{"formula": "AuInPd2", "sg": "P4/mmm", "case": "point defect Zn_Au, 1 out of 8", "xc": "PET-OMat-S (machine-learned potential)", "substitution energy [eV]": -0.23}
{"formula": "HgS3SeZn3", "sg": "R3m", "xc": "HSE06", "calculated max. energy gap near EF [eV]": 1.755, "calculated ε(lowest unoccupied) − ε(highest occupied) [eV]": 1.755}
{"formula": "Ti2NbGe6", "case": "(001) film, about 14 Å thick ({0001} on the underlying hexagonal axes)", "xc": "HISS", "work function φ [eV]": 4.16}
{"formula": "AlGaS3", "sg": "R32", "case": "point defect Sb_S (site 1 of 2), 1 out of 24", "xc": "revTPSS", "total magnetization of the cell [μB]": 1.001, "max. atomic spin moment ms [μB]": 0.220}
{"formula": "BiSF", "sg": "P3m1", "xc": "r²SCAN+rVV10", "remark": "doubtful: it includes the strain energy of another functional's geometry", "formation energy from the elements [eV per atom]": -1.42}
{"formula": "Au4Mg3Zn", "sg": "P4/mmm", "xc": "rev-vdW-DF2", "DOS near EF (about ±0.2 eV) [states/eV per atom]": 0.246}
{"formula": "GaMn2Zn5", "sg": "Pbam", "case": "point defect In_Ga, 1 out of 4", "xc": "HSE06", "remark": "doubtful: it includes the strain energy of another functional's geometry", "substitution energy [eV]": 0.46}
{"formula": "Na2TlNbO4", "sg": "I-42m", "case": "(100) surface, 14.7 Å film", "xc": "vdW-DF3-opt1", "electron affinity χ [eV]": 3.68}
{"formula": "HfSSe7Sn3", "sg": "P3m1", "case": "point defect Te_Se (site 4 of 7), 1 out of 21", "xc": "r²SCAN+D3(BJ)", "calculated max. energy gap near EF [eV]": 0.683, "calculated ε(lowest unoccupied) − ε(highest occupied) [eV]": 0.683}
{"formula": "AlAsO4", "sg": "Cmmm", "xc": "LDA", "calculated band gap Eg [eV]": 1.60}
{"formula": "NbRb3Se3Te", "sg": "R3m", "xc": "r²SCAN", "unit-cell parameter a [Å]": 11.30, "unit-cell parameter c [Å]": 8.227}
{"formula": "CsPbBr3 (cesium lead bromide)", "sg": "Cmcm", "case": "point defect Cl_Br (4-fold site), 1 out of 18", "xc": "DD-r²SCANH", "calculated max. energy gap near EF [eV]": 4.766, "calculated ε(lowest unoccupied) − ε(highest occupied) [eV]": 4.766}
{"formula": "Ir8MnRe", "sg": "P4/m", "xc": "r²SCAN+SOC", "DOS near EF (about ±0.4 eV) [states/eV per atom]": 0.801, "max. atomic spin moment ms [μB]": 3.609, "highest atom-resolved orbital moment mL in absolute value [μB]": 0.078, "mixing energy relative to MnIr4 and ReIr4 in the I4/m structure [meV/atom]": -1.304}
{"formula": "Br3CaTl", "case": "two-dimensional structure", "xc": "HISS", "ionization energy [eV]": 7.44}
{"formula": "La2Zn2Zr3", "case": "film, in (11-20) orientation,, ~8 Å thick, indexed on the ordered crystal's axes", "xc": "HSE12s", "remark": "doubtful: this k-mesh is coarse for a metal", "work function φ [eV]": 3.39}
{"formula": "CrO4Sn", "sg": "I-4m2", "case": "point defect Cr_i^0, pure-element reservoirs, 30-atom supercell", "xc": "optB88-vdW", "remark": "doubtful: it includes the strain energy of another functional's geometry", "E_f [eV]": -1.74}